crystal; theory; remark; result
amorphous zirconium hafnium oxide (Hf/(Zr+Hf) = 0.44); r2SCAN+rVV10; a learned potential made the glass; "density 7.278 g/cm³; Young's modulus 142 GPa; mean coordination of the cations 6.55; mean bond length 2.126 Å; formation energy -3.68 eV/atom"
a-Ta₀.₅₈Pb₀.₃₁Al₀.₁₁O₁.₉₃; r2SCAN with HSE06's shift; a learned potential made the glass; "calculated Tauc gap 4.42 eV; refractive index at 633 nm 2.085"
a-Sb₀.₃₂S₀.₃Ge₀.₂₅Te₀.₁₃; r2SCAN+rVV10; a learned potential made the glass; "density 4.865 g/cm³; Young's modulus 30.2 GPa; mean coordination 2.88; mean bond length 2.592 Å; formation energy -0.0623 eV/atom"
amorphous hafnium lanthanum oxynitride (Hf₀.₆₂La₀.₃₈O₁.₁₆₄N₀.₄₃₁); r2SCAN meta-GGA; a learned potential made the glass; static dielectric constant 22.9
a-Hf₀.₇₇Ta₀.₁₇Al₀.₀₆O₂.₀₆; r2SCAN meta-GGA; a learned potential made the glass; static dielectric constant 19.1
a-Sn₀.₃₃Zn₀.₂₉Ga₀.₂₃Hf₀.₁₅O₁.₅₉; r2SCAN+rVV10; a learned potential made the glass; "density 6.474 g/cm³; Young's modulus 115 GPa; mean coordination of the cations 5.15; mean bond length 2.015 Å; formation energy -2.09 eV/atom"
a-Ga₀.₂₆Sn₀.₂₆Al₀.₂₄Zn₀.₂₄O₁.₅₁; r2SCAN meta-GGA; a learned potential made the glass; static dielectric constant 11.7
a-Se₀.₅₃As₀.₄₇; r2SCAN with HSE06's shift; "a learned potential made the glass; this method failed a lab check: Tauc gap, between like materials"; calculated Tauc gap 1.51 eV
a-Si₀.₅₆B₀.₂₅Al₀.₁Li₀.₀₉O₁.₆₉; r2SCAN+rVV10; a learned potential made the glass; "density 2.141 g/cm³; Young's modulus 51.3 GPa; mean coordination of the cations 3.73; mean bond length 1.618 Å; formation energy -2.86 eV/atom"
a-SnZnInOx (Sn:Zn:In = 58:22:20); r2SCAN+rVV10; a learned potential made the glass; "density 6.453 g/cm³; Young's modulus 116 GPa; mean coordination of the cations 5.52; mean bond length 2.072 Å; formation energy -1.73 eV/atom"
a-La₀.₆₆Ti₀.₃₄O₁.₆₇; r2SCAN+rVV10; a learned potential made the glass; "density 5.578 g/cm³; Young's modulus 89.4 GPa; mean coordination of the cations 6.40; mean bond length 2.332 Å; formation energy -3.64 eV/atom"
a-As₀.₅Te₀.₃₆Se₀.₁₄; r2SCAN meta-GGA; a learned potential made the glass; static dielectric constant 16.9
Co₀.₆₁B₀.₂Ti₀.₁₉ metallic glass; r2SCAN meta-GGA; a learned potential made the glass; "density 7.394 g/cm³; mean coordination 12.2; mean bond length 2.474 Å; formation energy -0.156 eV/atom"
amorphous Sn55In19Si18Zn8 oxide; r2SCAN+rVV10; a learned potential made the glass; "density 5.895 g/cm³; Young's modulus 119 GPa; mean coordination of the cations 5.45; mean bond length 2.026 Å; formation energy -1.97 eV/atom"
a-Si-B (11 at.% B, balance Si, mass density 2.244 g cm⁻³); r2SCAN+rVV10; a learned potential made the glass; "Young's modulus 116 GPa; mean bond length 2.299 Å; formation energy 0.302 eV/atom; pressure -2.3 GPa"
a-La₀.₆Zr₀.₃₁Si₀.₀₉O₁.₇; r2SCAN with HSE06's shift; a learned potential made the glass; "calculated Tauc gap 5.20 eV; refractive index at 633 nm 2.053"
a-Se₀.₅₂As₀.₄Ga₀.₀₈; r2SCAN with HSE06's shift; "a learned potential made the glass; this method failed a lab check: Tauc gap, between like materials"; calculated Tauc gap 1.38 eV
amorphous Si61B34Al5 oxynitride with 18% N; r2SCAN meta-GGA; a learned potential made the glass; static dielectric constant 4.15
a-Al₀.₅Sc₀.₅Ox; r2SCAN with HSE06's shift; a learned potential made the glass; "calculated Tauc gap 5.75 eV; refractive index at 633 nm 1.890"
amorphous Hf92Sc8 oxide; r2SCAN meta-GGA; a learned potential made the glass; static dielectric constant 20.9
amorphous Sb39Ge13Se48; r2SCAN meta-GGA; a learned potential made the glass; static dielectric constant 22.7
amorphous As33Ga12Se55; r2SCAN with HSE06's shift; a learned potential made the glass; refractive index at 1550 nm 2.877
a-In₀.₆₁Al₀.₂₉Sn₀.₁O₁.₅₅; r2SCAN+rVV10; a learned potential made the glass; "density 5.911 g/cm³; Young's modulus 120 GPa; mean coordination of the cations 5.29; mean bond length 2.057 Å; formation energy -2.19 eV/atom"
a-Ge₀.₄₄Se₀.₃₇Sb₀.₁₉; r2SCAN+rVV10; a learned potential made the glass; "density 5.189 g/cm³; Young's modulus 36.1 GPa; mean coordination 3.12; mean bond length 2.556 Å; formation energy -0.0373 eV/atom"